Calculated properties

Formula & Symmetry & System & Functional & Formation energy from the elements [eV/atom] & measured \\
\hline
BiPb$_{2}$InAu$_{2}$ & P$\bar{4}$m2 & - & r²SCAN & -0.08 & - \\
La$_{2}$BaS$_{4}$ & I$\bar{4}$2d & - & r²SCAN & -2.49 & - \\
ZrSF$_{2}$ & C2/m & - & r²SCAN+rVV10 & -3.11 & - \\
GaSrN & P4/nmm & - & r²SCAN & -0.72 & - \\
In$_{2}$SrAs$_{2}$ & P6$_{3}$/mmc & - & HSE & -0.73 & - \\
HfLa$_{3}$Sb$_{5}$ & P6$_{3}$/mcm & - & r²SCAN+rVV10 & -1.22 & - \\
Rb2W4O13 & P6 & no spin & r²SCAN & -2.37 & - \\
YLi$_{3}$Sb$_{2}$ & P$\bar{3}$m1 & - & r²SCAN & -0.98 & - \\
MoP & P6$_{3}$/mmc & - & GGA-PBEsol & -0.71 & - \\
shandite Tl$_{2}$Rh$_{3}$S$_{2}$ & - & - & r²SCAN & -0.41 & - \\
Cs2LiAsO4 & Cmc21 & - & r²SCAN+rVV10 & -2.00 & - \\
Ti3C2As & P63/mmc & - & r²SCAN & -1.01 & - \\
Li4WO5 & P-1 & - & r²SCAN & -2.39 & - \\
Mg$_{2}$BaP$_{2}$ & P$\bar{3}$m1 & - & r²SCAN+rVV10 & -1.13 & - \\
Nb$_{4}$AgLi$_{3}$O$_{12}$ & R3 & - & r²SCAN+rVV10 & -2.63 & - \\
Zr2Se3 & R3m & - & r²SCAN+D4 & -1.49 & - \\
InTeCl & C2/m & - & optB86b-vdW & -0.69 & - \\
NbInF$_{6}$ & R$\bar{3}$ & - & r²SCAN+rVV10 & -3.04 & - \\
RbNaTiO3 & Cmcm & - & r²SCAN+rVV10 & -2.71 & - \\
Ag$_{5}$Y$_{3}$ & P$\bar{6}$2m & - & LDA & -0.30 & - \\
BaPtBi & P-6m2 & - & GGA-PBEsol & -0.74 & - \\
Na$_{2}$B$_{2}$F$_{4}$H$_{4}$ & P1 & - & r²SCAN & -1.77 & - \\
W$_{2}$ScRbO$_{8}$ & P$\bar{3}$m1 & - & r²SCAN & -2.69 & - \\
OsBaN & P4/mmm & - & r²SCAN+D3 & -0.25 & - \\
Re$_{2}$WRb$_{4}$O$_{12}$ & I$\bar{4}$2d & - & r²SCAN & -2.12 & - \\
SbBr3 & P63 & - & r²SCAN+D3 & -0.65 & SbBr3 (orthorhombic): formation enthalpy -259.4 kJ/mol (298 K) \\
KVO$_{4}$H$_{2}$ & Fdd2 & - & r²SCAN & -1.96 & - \\
CsAcAu2Hg2 & P-3m1 & - & r²SCAN & -0.55 & - \\
PdRbH$_{2}$ & P4/mmm & - & r²SCAN+rVV10 & -0.24 & - \\
NbO$_{2}$F & Pma2 & - & r²SCAN & -3.06 & - \\
Tl$_{3}$CsI$_{4}$ & Pm$\bar{3}$m & - & r²SCAN+rVV10 & -0.94 & - \\
VAg$_{3}$S$_{4}$ & P$\bar{4}$3m & - & r²SCAN & -0.47 & - \\